Calculated properties

compound & system & theory & remark & areal density of contacts between oxygen in the film and lanthanum in the electrode [per nm²] & minimum O(film)–La(electrode) interatomic distance d$_{min}$ [Å] & avg. contact length, film O to electrode La [Å] & areal density of contacts between zirconium in the film and lanthanum in the electrode [per nm²] & minimum Zr(film)–La(electrode) interatomic distance d$_{min}$ [Å] & avg. contact length, film Zr to electrode La [Å] \\
\hline
Pca21 Hf$_{0.5}$Zr$_{0.5}$O$_{2}$(001) capacitor with LaO-terminated LaNiO$_{3}$(001) electrodes under short-circuit boundary conditions & 8 cation planes thick, ordered alloy, cubic perovskite LaNiO3 strained to fit the film, abrupt single-domain model, polarization counted from cubic fluorite, at the interface that the polarization points toward & r2SCAN+rVV10 & not checked against measurements; the electrode is strained by up to 6.2%; an electrode reconstructed & 15.1 & 2.46 & 2.49 & 15.1 & 3.60 & 3.67 \\